Computed values

We ran hybrid DFT (HSE06) on Pb4MgS2Se3 (space group R-3m, No. 166) and found that its formation energy is -0.7 eV per atom.
When V2ZrS4Te2 (space group P-3m1) (on the lattice of Hf2ZrS4Te2) is calculated with N12-SX, the calculated energy band gap is 0.0 eV.